Simulation summary

At the r²SCAN+rVV10 level, Si(OEt)4 adsorbed on bare Ir(111) (molecularly adsorbed at 0.98 per nm²) shows a deformation energy of the surface of 0.05 eV, an adsorbate distortion energy of 0.29 eV, an adsorbate-surface interaction energy E_int at the adsorbed geometry of -1.99 eV and a nonlocal correlation contribution to the adsorption energy (dispersion) of -1.19 eV.
According to harmonic transition-state theory on optB88-vdW//rev-vdW-DF2, the reaction BHOC(CH3)(CHC(CH3)(O))* → BOC(CH3)(CHC(CH3)(O))* + H* on Rh(211) (remark: the same calculation in rev-vdW-DF2 missed its lab check on barriers; a bond is so stretched that an adsorbate may be little more than its pieces) has a log10 of the forward rate constant in s⁻¹ at 200 °C of 12.8, a log10 of the forward rate constant in s⁻¹ at 300 °C of 12.8 and a log10 of the forward rate constant in s⁻¹ at 400 °C of 12.8.
At the DD-r²SCAN level, the Ru(Ga) defect in wurtzite GaN (space group #186) (most stable geometry for each charge state) (remark: the spin is unsure; not checked against measurements) shows a relaxation volume (charge state -1, electron reservoir at the VBM) of 7.4 Å³, a relaxation volume (charge state -1, electron reservoir at the CBM) of 1.4 Å³, a strain derivative of the defect formation energy, dE_f/dε, for biaxial tension in the (001) plane, q = -1, EF at the VBM of -112 meV/%, a strain sensitivity of the defect formation energy under [100] uniaxial tensile stress, signed minimum over orientations (q = -1, Fermi level at VBM) of -38 meV/% and an upper limit over orientations of the formation energy vs. tensile strain slope, uniaxial stress along [100], charge -1, Fermi energy at the valence band edge of -38 meV/%.
At the r²SCAN-D4//ωB97X-D3(BJ) level, the gas-phase dissociation SiMe2(OH) → SiMe(OH) + CH3 (remark: not checked against measurements) shows a bond dissociation energy at 0 K of 2.33 eV.